a-HfO₂ functionalized with OH at 6.7 groups/nm², surface Hf atom (bonded to 6 O, and to O of the adsorbate; 3.0 Å below the adsorbate-free surface's top heavy atom) beside intact adsorbed SO2, at a coverage of 0.84/nm²
functional: PBEsol ΔSCF on r2SCAN+rVV10 geometries
remark: its lab check passed, but had no case like this; one small patch, and a learned potential made the glass; less sure for a transition metal in a compound
EB(Hf 4f7/2) − EB(substrate Hf 4f7/2): 0.37 eV

germanium, Au at a substitutional site, lowest-energy structure taken separately for each charge
functional: r2SCAN meta-GGA
remark: the spin is unsure
relaxation volume of the defect with charge -1, electron chemical potential at the VBM: 4.2 Å³
charge-state -1 relaxation volume, Fermi level pinned to the conduction band edge: -3.3 Å³
lower bound over defect orientations of the formation energy change per unit tensile biaxial strain in the (001) plane, charge -1, Fermi level at VBM: -156 meV/%
maximum dE_f/dε over defect orientations for biaxial tensile strain in the (001) plane, q = -1, EF at the VBM: 41 meV/%
lowest slope of formation energy vs. tensile strain among defect orientations, uniaxial stress along [110], charge -1, Fermi level at the valence band maximum: -77 meV/%
maximum strain derivative of the defect formation energy over orientations, uniaxial tension along [110], charge state -1, Fermi level at the VBM: 20 meV/%

BP (F-43m) with a substitutional oxygen concentration of 1.3×10²¹ cm⁻³ (3.12% of the phosphorus sublattice), without spin-orbit coupling, r2SCAN cell size and shape kept as before doping, periodically spaced neutral dopants, local point group 3m
functional: HSE06 on r2SCAN geometries
remark: not checked against measurements
theoretical forbidden energy gap of the dopant-free host: 1.963 eV

dipalladium silicide (P-62m, no. 189), vacancy-mediated Pd self-diffusion, self-diffusion, element-rich limits from the pure elements or the onset of spontaneous vacancy formation, other compounds neglected
functional: r2SCAN meta-GGA
remark: this method missed its lab check; diffusion in real samples may be far faster
activation energy of diffusion with equilibrium vacancies, Pd-rich: 2.47 eV
activation energy of diffusion with equilibrium vacancies, Si-rich: 1.44 eV

amorphous Ga-Zn-O with Ga:Zn = 5:1, O atom (bonded to 3 Ga; 2.35 Å from the defect) at interstitial H (charge -1; as a hydroxyl; nearest metals Ga at 2.4 Å, Ga at 2.5 Å, Ga at 2.6 Å, Ga at 3.1 Å and Ga at 3.2 Å)
functional: LAK on r2SCAN geometries
remark: such values missed their lab check; a learned potential made the glass; metals trap two of the electrons; includes a lasting rearrangement of the glass
¹⁷O QCC (C_Q): 5.53 MHz

tetragonal germanium oxide, Ta interstitial defect, most stable configuration on the diffusion path
functional: r2SCAN meta-GGA
remark: a rival form or path lies close; not checked against measurements
lowest principal value of the defect elastic dipole, q = +3, Fermi energy at the valence-band maximum (expansion positive): 41.5 eV
middle of the three eigenvalues of the elastic dipole P, charge state q = +3, Fermi level pinned at the VBM, P > 0 for expansion: 53.5 eV
highest principal component of the elastic dipole tensor, P_max (charge state +3, Fermi level at the valence band maximum, positive for expansion of the host): 56.4 eV

Si dangling bond (backed by three O) with Al in place of the Si near the interface of SiO2 on Si0.75Ge0.25(110) strained to Si, depth in a-SiO₂ = 4.3 Å, relative to interface 2
functional: HSE06 hybrid DFT
remark: one site in one model
net spin polarization N↑ − N↓ in charge state 0: 0.00 μ_B
shortest bond distance from the Al atom, to a neighbouring O, charge state 0: 1.655 Å
IAO-based partial atomic charge on Al at total charge 0: 1.51 e

Ca₅Hf₄O₁₃ (Ruddlesden-Popper), stress-free, space group Cmc21
functional: r2SCAN+rVV10
remark: not checked against measurements
effective coordination number (ECN) of hafnium: 6
maximum Hf displacement from the ideal position: 0.18 Å
maximum O displacement from the ideal position: 0.72 Å

OH-terminated α-cristobalite SiO₂(101) with 4.9 single Si-OH groups per nm², those unreacted O-H bonds that were held in place (4 per cell) around the step O-HfCl3* + tBuOH → O-HfCl2(OtBu)* + HCl (earlier: HfCl4 binds at O-H and loses Cl as HCl), 1.6 nm² surface cell
functional: finite-field PBEsol
remark: not checked against measurements; each bond is taken as a local mode
total IR int. of their str. modes (before step, out-of-plane E-field): 161 km/mol

non-crystalline In–Ga–Zn oxide with [In]:[Ga]:[Zn] = 5:1:6, In atom (bonded to 5 O; 3.82 Å from the defect) at an O vacancy with one H 2.5 Å away (charge -1; as H on metal; the missing O was bonded to 2 In and 2 Zn; the metals nearest to the vacant site are In at 1.6 Å, In at 1.9 Å, In at 2.5 Å, Zn at 2.5 Å and Zn at 2.8 Å)
functional: r2SCAN meta-GGA
remark: such values missed their lab check, which had only other elements; a learned potential made the glass; it may ionize in a larger cell; metals trap two of the electrons, and in HSE06 such forms are almost never as stable as charge +1; includes a lasting rearrangement of the glass
C_Q (e²qQ/h) of ¹¹⁵In: 234 MHz
EFG tensor asymmetry: 0.80

tetragonal strontium titanium oxide (I4/mcm, no. 140), Os substitutional on Ti, charge +3, spin 1/2, about C1 symmetry, nucleus: Sr with 12 O at 2.67 to 2.89 Å, 3.45 Å from the atom with the most spin, mean of 2 alike
functional: DD-PBE0 on HSE06 geometries
remark: some of the distortion may be the host's own
⁸⁷Sr QCC (eQV_zz/h): 17.6 MHz
Voronoi atomic spin population ρ: 0.001 electrons

glassy Ga₂O₃, O atom (bonded to 3 Ga; 3.60 Å from the defect) at an O vacancy holding one H (charge +1; as H on metal; the missing O was bonded to 3 Ga; nearest metals Ga at 1.9 Å, Ga at 2.1 Å, Ga at 2.1 Å, Ga at 3.0 Å and Ga at 3.2 Å)
functional: r2SCAN meta-GGA
remark: such values missed their lab check; a learned potential made the glass
¹⁷O QCC (C_Q): 4.49 MHz
EFG tensor asymmetry: 0.54

gaseous SnFBr2, name: dibromofluorotin
functional: G0W0@ωB97X-D3(BJ)//ωB97X-D3(BJ)
remark: not checked against measurements
negative of the energy of occupied level 1 relative to vacuum, counted from the highest, degenerate levels grouped: 9.8 eV
negative of the energy of occupied level 2 relative to vacuum, counted from the highest, degenerate levels grouped: 11.2 eV
negative of the energy of occupied level 3 relative to vacuum, counted from the highest, degenerate levels grouped: 11.5 eV
negative of the energy of occupied level 4 relative to vacuum, counted from the highest, degenerate levels grouped: 11.7 eV
negative of the energy of occupied level 5 relative to vacuum, counted from the highest, degenerate levels grouped: 12.0 eV
negative of the energy of occupied level 6 relative to vacuum, counted from the highest, degenerate levels grouped: 12.4 eV

initially bare GaN(10-10), after adsorbing 2.0 HBr per nm², 0.99 nm² cell
functional: r2SCAN+rVV10
remark: from a provisional projection
mean H-N ICOHP for added hydrogen bonded to 1 N: -8.60 eV
mean hydrogen–nitrogen bond order (ICOBI) for added hydrogen bound to 1 N: 0.83

silicon carbodiimide nitride (Aea2, no. 41), Pt substitutional on C, chemical potentials referenced to the elemental phases
functional: HSE06 hybrid DFT
remark: a hybrid suits this metal reservoir poorly; not checked against measurements
E_form at the VBM (q = -3): 16.61 eV
E_form at the VBM (q = -4): 22.02 eV

sapphire (aluminium oxide), Ca substitutional on Al adjacent to a Zr substitutional on Al, charge +2, spin 1, about C1 symmetry, nucleus: Ca with 6 O at 2.06 to 2.37 Å, part of the defect, 4.08 Å from the atom with the most spin
functional: HSE06 hybrid DFT
remark: the isotropic part lacks core polarization
⁴³Ca Fermi-contact hyperfine constant: -12.8 MHz
anisotropic ⁴³Ca hyperfine constant b (A∥ = a + 2b): -1.79 MHz

zinc monoxide, Os substitutional on Zn, total spin moment of 2 μB in the +2 charge state and 3 μB in the +1 charge state, with a metastable structure in the +2 charge state
functional: HISS
remark: a lower electronic state was found; the spin is unsure; such values missed their lab check
vertical electron photoionization energy of the defect in charge state +1: 2.31 eV
vertical emission energy for radiative hole capture at charge state +1: 1.15 eV

Cl loss from SiCl₄* to form SiCl₃* and Cl* on the Si-terminated (111) facet of C54-type TiSi₂ already bearing 5.9 I adatoms per nm², supercell area of 1.36 nm²
functional: rev-vdW-DF2
remark: this method missed its lab check on clean surfaces' barriers; the layer has a lower arrangement that the search missed; the barrier may be too high, as the path starts above the reactants' lowest state; the layer rearranges into a higher form than its reference, and a lower one may exist; DFT didn't follow the whole path
Ea from the adsorbed reactant: 1.84 eV
ETS − E(gas-phase reactant): 1.44 eV
change in transition-state energy from the clean surface, with both energies relative to the gas: 1.22 eV

SiO₂ on the basal planes of 4H-SiC, C atom (bonded to 4 Si at 1.90 to 2.03 Å; 1.2 Å from the defect's centre; 0.5 Å into the 4H-SiC from the interface at the C face (000-1) of 4H-SiC) at an O vacancy (charge 0; 0.7 Å into the amorphous SiO2 from the interface at the C face (000-1) of 4H-SiC) in a stack
functional: PBEsol ΔSCF on HSE06 geometries
remark: atoms' shifts narrowly missed their lab check; one small model of the interface
XPS binding-energy shift of C 1s from the same atom's defect-free value: -1.09 eV
C 1s core-level shift in the initial-state approximation, with respect to the same atom in the absence of the defect: -0.80 eV
final-state (screening) contribution to the C 1s binding energy shift relative to the same atom in the defect-free structure: -0.29 eV

aluminium nitride, N self-interstitial, total spin moment of 1 μB in the 0 charge state and 0 μB in the -1 charge state
functional: HISS
remark: such values missed their lab check
emission linewidth at 0 K for hole capture by the -1 charge state: 0.55 eV

amorphous In-Zn-O with In:Zn = 1:1, In atom (bonded to 5 O at 2.07 to 2.40 Å), sample 6, generated by quenching, no defect introduced
functional: HSE06 on r2SCAN geometries
remark: such values missed their lab check, which had only other elements; a learned potential made the glass
C_Q (e²qQ/h) of ¹¹⁵In: 348 MHz

amorphous Ga-Zn-O with Ga:Zn = 1:2, Zn atom (neighbours O at 1.91, 1.93, 2.11 and 2.48 Å; nearest metal Ga at 2.87 Å; 1.88 Å from the defect) at an O vacancy (charge +1; the missing O was bonded to 1 Ga and 2 Zn; nearest metals Ga at 1.6 Å, Zn at 1.9 Å, Zn at 2.1 Å, Ga at 2.9 Å and Zn at 3.4 Å)
functional: r2SCAN meta-GGA
remark: a learned potential made the glass; this form is never the stable one in HSE06
atomic s spin population ρs in the PAW sphere: 0.005 electrons
np↑ − np↓ within the atomic PAW sphere: 0.024 electrons
d-orbital spin population in the atom's PAW sphere: 0.027 electrons

zirconium disilicide (Cmcm, no. 63), free-standing (010) slab, 3.22 nm thick,, 21 atomic layers thick, Si surface and Zr subsurface layers on each side, 2.14 Å apart before relaxation
functional: r2SCAN meta-GGA
relaxed interlayer distance between layers 1 and 2 from the top: 2.236 Å
relaxed interlayer distance between layers 2 and 3 from the top: 0.660 Å
relaxed interlayer distance between layers 3 and 4 from the top: 1.585 Å

O-O-bond-conserving cleavage of the Si-N bond of Si(NH₂)(OH)₂-NH₂ by anionic HO₂⁻ in water (cluster model of silicon nitride), with 3 extra explicit water molecules and 1 M etchant, via an associative route
functional: ωB97M-V/SMD//B3LYP-D4
remark: this method missed its lab check
Gibbs free energy of the product complex relative to the separated reactants at 25 °C: -31.4 kJ mol⁻¹